HfTiN (Pmn21), +2.4% biaxial strain in the (010) plane | GGA-PBEsol | DOS near EF (about ±0.2 eV) 0.485 states/eV per atom | total energy per atom referenced to zero strain 11.73 meV per atom | direction-averaged in-plane stress σip (positive for tension) 5.847 GPa
InGa2Bi3 (P3m1), -1.6% biaxial strain in the (0001) plane | PBEsol+D3 | DOS near EF (about ±0.2 eV) 0.116 states/eV per atom